Calculated properties

Crystal & Space group & System & Theory & Remark & Result \\
\hline
SiO2(101) surface (α-cristobalite) bearing 4.9 OH/nm² as single silanols & - & reaction O-Zr(NEtMe)3* + NH3 → O-Zr(NH2)(NEtMe)2* + HNEtMe (co-reactant's ligand exchange; following O-H* + Zr(NEtMe)4 → O-Zr(NEtMe)3* + HNEtMe; the grafted Zr is bonded to one O and one OH of the surface), periodic surface cell, 1.63 nm² & transition-state theory on rev-vdW-DF2//r²SCAN+rVV10 & r2SCAN+rVV10 missed its lab check on barriers; a lower path may exist; the products lie above the transition state & lg(k/s⁻¹), adsorbed state → TS, at 300 °C 7.3; lg(k/s⁻¹), adsorbed state → TS, at 400 °C 8.1 \\
hydroxylated monoclinic HfO2(-111), with 2.3 terminal OH and 2.3 bridging OH per nm² & - & band of the bend of OH bonded to Hf (one mode per cell) at the reacting site before the step O-H* + WF6 → O-WF5* + HF, 1.3 nm² cell & rev-vdW-DF2 & not checked against measurements & infrared intensity I⊥ (per cell, field perpendicular to the surface plane) 21 km/mol \\
bond scission of adsorbed CHNC that gives CNC* and H* on cobalt (0001) & - & - & rev-vdW-DF2 & this method missed its lab check & activation barrier relative to the adsorbed reactant 0.63 eV \\
gas-phase reaction B(OtBu)3 → B(OH)(OtBu)2 + Me2C=CH2 & - & - & ωB97M-V//PBE0-D3(BJ) & not checked against measurements & ΔH_rxn at 298 K 60.7 kJ mol⁻¹; Gibbs free energy change of the reaction at 298 K and 1 bar 2 kJ mol⁻¹; Gibbs free energy change of the reaction at 500 K and 1 bar -40 kJ mol⁻¹; Gibbs free energy change of the reaction at 700 K and 1 bar -82 kJ mol⁻¹ \\
Al3Sc (scandium trialuminide) & Pm-3m & free-standing (110) nanofilm (thickness 1.3 nm), 9 atomic planes thick, aluminum outermost on each side & r²SCAN & - & Fermi-level DOS per atom 0.403 states/(eV atom) \\
gas-phase MoO2⁺ production via e⁻ + MoO2(OH) → MoO2⁺ + OH + 2e⁻ & - & - & CCSD(T)//ωB97X-D3(BJ) & not checked against measurements; some of this molecule's thresholds have a large triples correction & 0 K thermochemical threshold energy 13.40 eV \\
isolated Zn atom dissolved in a-SiOₓ of composition x = 1.75 & - & charge state 0, averaged over the lowest-energy site in each cell & HSE06 on r²SCAN geometries & not checked against measurements; the glass is a bond-switching model & solution energy relative to a free Zn atom 0.07 eV \\
the aqueous cleavage of the Ge-Si bond of Ge(SiH3)(OH)2-SiH3 (a cluster model of SiGe) by NH3 & - & 3 further explicit waters, etchant at 1 mol/L, direct path with no adduct & ωB97M-V/SMD//B3LYP-D4 & this method missed its lab check; the change with temperature is unreliable; ωB97M-V's barriers for Ge and SiGe are far above those from measured etch rates & Gibbs free energy of activation ΔG‡ at 80 °C for the greatest climb from the reactants or any previously reached minimum 152.1 kJ mol⁻¹; common logarithm of the transition-state theory (TST) rate per bond per second in 1 molar etchant at 80 °C -9.6 \\